Simulation summary

The reaction Zr-O + H2 → Zr-H + H-O of one molecule with one Zr-O bond in Zr₂Al₂O₇ glass (at one 2 Å Zr–O bond chosen for a low-energy product, with the attacked Zr bonded to 6 O and the leaving O bonded to 3 Zr at 103° and 126° to the bond, in the product) was studied in r2SCAN+rVV10 (remark: a learned potential made the glass; other bonds change too; the attacked bond doesn't fully break), where its leaving-group distance d(Zr–O_lg) at the attacked Zr equals 2.14 Å, its Zr–H attack distance (target atom to the attacking atom of the molecule) equals 2.01 Å, its internuclear distance r between the attacking and transferred H atoms of the molecule equals 2.07 Å and its separation between the departing oxygen and the hydrogen being transferred equals 1.01 Å.